Formula; Space group; System; measured; Method; Remark; Result
Ba2AuN2; C2/c; -; -; PET-OMat-S (machine-learned potential); -; energy of formation -0.61 eV per atom
Sr2PbSnO6; P21/c; -; -; PBEsol+D3(BJ); -; mean electron mass 0.52 electron masses
La2AuCu2; P4/mbm; point defect Cd_Cu, 1/12 substitution; -; PBEsol; -; substitution energy 0.25 eV
CsK2Cl3(010); Immm; t_film = 6.6 Å; -; HSE12; -; calculated smallest direct gap 6.301 eV
Cu2CdGeSTe3(010); Cm; t_film = 8.4 Å; -; PET-MAD-S 1.6 (machine-learned potential); -; surface energy 0.46 J/m²
Ta5W4Al; P4/mmm; -; -; PBEsol; -; volume 16.5 Å³ per atom
Ti4NbVSi4; P4/m; -; -; optB88-vdW; -; volume 15.1 Å³ per atom
Ba5Nb4O15; P-3m1; V substituting for Nb (6-fold site), 1 in 4; -; N12; -; substitution energy 2.19 eV
ScV2AlO6; R3; -; -; r²SCAN; -; spin polarisation near the Fermi level 100 %
In4S2Se3Te; -; neutral Se vacancy (site 2 of 3) in a sheet, 20-atom cell; -; r²SCAN; doubtful; electron affinity 5.40 eV
MgScCu2(110); Fm-3m; t_film = 6.7 Å; -; HSEsol; doubtful: it includes the strain energy of another functional's geometry; surface energy 1.35 J/m²
Sc5FeZn4; P4/mmm; point defect Cd_Zn (next to 8 Sc and 6 Zn), 1/16 substitution; -; OFR2; -; density of states within about 0.4 eV of the Fermi level 0.763 states/eV per atom
YNiAlGa; Cmc21; -; -; PBEsol; -; volume 17.0 Å³ per atom
Ag; Cmcm; -; Ag (Fm-3m): band gap = 0 eV (a metal, no gap); PBEsol; -; calculated band gap 0.00 eV
InMnF3(100); C2/m; t_film = 16.2 Å; -; r2SCAN+rVV10; "not the ground state; doubtful: it includes the strain energy of another functional's geometry"; surface energy 0.33 J/m²
MgSnCoF6(11-20); P312; t_film = 10.6 Å; -; HISS; -; electron affinity 1.91 eV